| Crystal | Space group | System | Method | Result |
|---|---|---|---|---|
| tetragonal SrWS4 | I4_1/a, No. 88 | - | r²SCAN | mean atomic volume 26.5 Å³ per atom |
| NaRuF6 | R-3 | +0.5% biaxial strain in the (0001) plane | MS1 | mean atomic volume 15.6 Å³ per atom |
| rock-salt CaO | Fm-3m | -1.5% uniaxial strain along [110] | rigid-ion Morse (force field) | lowest q = 0 optical phonon frequency ν_opt (minus sign if imaginary) 385.4 1/cm |
| rhombohedral Al (aluminum) | R-3m, No. 166 | - | PET-OMAD-S (machine-learned potential) | highest Γ-point phonon frequency of the simulation cell 419.3 1/cm |